DFT results

Q: What does r2SCAN on r2SCAN+rVV10 geometries give for a surface Ni atom (bonded to 4 Si, and to C and In of the adsorbate; 0.4 Å above the adsorbate-free surface's top heavy atom) beside intact adsorbed InMe3 on bare NiSi(010), in the setting Pnma, whose b is the shortest axis (coverage 0.89 per nm²) (remark: the thin slab distorts; the surface is metastable, as it has a lower form; partly dissociated, with a bond stretched by over 18%; at best metastable, as a reacted form is lower)?
A: The ground-state Bader charge of Ni is -0.29 e and the Bader charge on core-ionised Ni, counting the hole's positive charge is 0.02 e.